HfFe6Sn6 (P6/mmm) by r2SCAN meta-GGA → plasma energy ħω_p 1.23 eV, r.m.s. Fermi speed 2.09 ×10⁵ m/s, resistivity–mean free path product (ρλ) 83.3 ×10⁻¹⁶ Ω m², lowest free-carrier plasma energy 1.16 eV, largest intraband plasma frequency 1.36 eV, product of resistivity and electron mean free path along the most favourable axis 71.4 ×10⁻¹⁶ Ω m²
Ce2Pt9Al16 (#71) by r2SCAN meta-GGA → nearest-neighbour Pt–Al distance 2.49 angstrom, nearest-neighbour Ce–Pt distance 3.28 angstrom
ScHfZrRh (#99) by r2SCAN meta-GGA → Rh 4d electron count per atom (filled states) 8.4, barycentre of the filled part of the Rh 4d band referenced to the Fermi energy -3.13 eV
K3Y3SnS8 (#166) by HSE06 hybrid DFT → computed energy band gap 1.68 eV
Ag2RuF6 (P4/mnc) by r2SCAN meta-GGA → maximum spin moment within an atomic sphere 1.13 Bohr magnetons, avg. spin splitting (VBM − 1 eV to VBM) 0.003 eV, avg. spin splitting (CBM to CBM + 1 eV) 0.005 eV, stabilization energy of the best altermagnetic state over the best competing magnetic state 0.7 meV per magnetic atom
Rb6GaAs3 (#11) by r2SCAN+rVV10 → nearest-neighbour Ga–As distance 2.40 angstrom, shortest Rb–Rb distance 3.39 angstrom, nearest-neighbour Rb–As distance 3.44 angstrom
CsKPo (#129) by r2SCAN+rVV10 → electron effective mass in the ab plane 0.25 m₀, m_e* along c 0.23 m₀
La2Mg2Ni15 (#166) by r2SCAN meta-GGA → Mg NQCC (absolute value) 10.6 MHz, highest nuclear quadrupole resonance frequency of magnesium 3.18 MHz
BiIrO4 (#14) by HSE06 hybrid DFT → computed minimum direct band gap 0.43 eV
VPt2Al4 (#166) by r2SCAN meta-GGA → principal component of the electric field gradient at the vanadium site -0.70 ×10²¹ V/m², asymmetry parameter of the electric field gradient at V 0.00, V NQCC (absolute value) 0.884 MHz, highest nuclear quadrupole resonance frequency of vanadium 0.190 MHz
RbNd(CO3)2 (#15) by r2SCAN meta-GGA → energy separation between the two highest valence bands 0.12 eV
Fr5CuO2Se (#123) by r2SCAN+rVV10 → electron effective mass in the ab plane 0.50 m₀, m_e* along c 0.38 m₀
Ti6Fe5Ge (#71) by r2SCAN meta-GGA → nearest-neighbour Ti–Fe distance 2.58 angstrom, nearest-neighbour Ti–Ge distance 2.67 angstrom
Tl2MnNpTe4 (#10) by r2SCAN+rVV10 → Tl 6s electron count per atom (filled states) 1.9, barycentre of the filled part of the Tl 6s band referenced to the Fermi energy -5.14 eV, Tl 6p electron count per atom (filled states) 1.1, Mn 3d electron count per atom (filled states) 5.4, barycentre of the filled part of the Mn 3d band referenced to the Fermi energy -3.55 eV, Np 6d electron count per atom (filled states) 2.3
Li2Pb9(P4O13)2(P2O7)2 (#2) by r2SCAN meta-GGA → distance to the convex hull 3 meV/atom, E_coh 5.10 eV atom⁻¹, density ρ 5.58 g/cm³, ΔH_f (incl. SOC) -2.143 eV atom⁻¹
Ni14GaAl (#123) by r2SCAN meta-GGA → average atomic basin volume of nickel from Bader analysis 11.2 Å^3, average atomic basin volume of gallium from Bader analysis 10.9 Å^3, average atomic basin volume of aluminum from Bader analysis 5.0 Å^3
TbAgTe2 (P-421m) by r2SCAN+rVV10 → average net Bader charge per Ag atom 0.12 e, average net Bader charge per Tb atom 1.76 e, average net Bader charge per Te atom -0.94 e
Ta2PtAl (#99) by r2SCAN meta-GGA → resistivity–mean free path product along the worst axis 18.5 ×10⁻¹⁶ Ω m²
CrCoIr2 (#38) by r2SCAN meta-GGA → formation enthalpy -0.12 eV atom⁻¹
C12H16BrFN2Pd (#2) by r2SCAN+rVV10 → electron effective mass for density of states calculations 3.7 m₀, electron effective density of states (Nc) at 300 K 1.8e+20 cm⁻³, ΔE to next CB 0.22 eV, hole effective mass 18 m₀, effective hole mass for density of states calculations 9.8 m₀, effective DOS N_v (T = 300 K) 7.7e+20 cm⁻³
GaSiSe3 (#162) by r2SCAN+rVV10 → average atomic basin volume of gallium from Bader analysis 12.7 Å^3, average atomic basin volume of silicon from Bader analysis 10.4 Å^3, average atomic basin volume of selenium from Bader analysis 30.7 Å^3
Sr2ScHfAs4 (#10) by r2SCAN+rVV10 → Sr 4d partial density of states at the Fermi level per eV per Sr atom 0.16, Sc 3d partial density of states at the Fermi level per eV per Sc atom 0.15, Hf 5d partial density of states at the Fermi level per eV per Hf atom 0.14, As 4s partial density of states at the Fermi level per eV per As atom 0.005, As 4p partial density of states at the Fermi level per eV per As atom 0.44
CsRbOsO4 (#82) by r2SCAN+rVV10 → energy separation between the two highest valence bands 1.54 eV
ScCuAgGa (#216) by r2SCAN meta-GGA → ε_2^inter(0.5 eV) 19, ε_2^inter(0.75 eV) 13, ε_2^inter(1 eV) 11, ε_2^inter(1.25 eV) 22, ε_2^inter(1.5 eV) 25, ε_2^inter(2 eV) 24
CsRbMgBr4 (#11) by r2SCAN+rVV10 → m*_h,b 0.55 m₀, effective mass of holes along c* 43 m₀
Sc3MgNi8 (#160) by r2SCAN meta-GGA → average atomic basin volume of scandium from Bader analysis 10.7 Å^3, average atomic basin volume of magnesium from Bader analysis 5.7 Å^3, average atomic basin volume of nickel from Bader analysis 15.1 Å^3
Mg2Rh5B3 (#127) by r2SCAN meta-GGA → volume per atom 11.7 Å^3/atom
C16H8F8I4S2 (#2) by r2SCAN+rVV10 → average net Bader charge per C atom 0.24 e, average net Bader charge per H atom 0.07 e, average net Bader charge per S atom 0.00 e, average net Bader charge per I atom 0.26 e, average net Bader charge per F atom -0.68 e
Hf2FePd9 (#123) by r2SCAN meta-GGA → computed E_g (with SOC) 0.00 eV
KPbMnCl6 (#15) by r2SCAN+SOC → MCA constant 0.28 MJ/m³, magnetocrystalline energy 0.45 meV per magnetic atom, spin magnetization μ₀M 0.18 T
Ca2CuZn3Ga4 (#115) by r2SCAN meta-GGA → formation enthalpy -0.37 eV atom⁻¹
LaAu2Al3 (#12) by r2SCAN meta-GGA → elastic constant C44 62.8 GPa, elastic constant C55 38.8 GPa, elastic constant C66 50.6 GPa, elastic constant C15 3.9 GPa, elastic constant C25 2.8 GPa, elastic constant C35 -4.6 GPa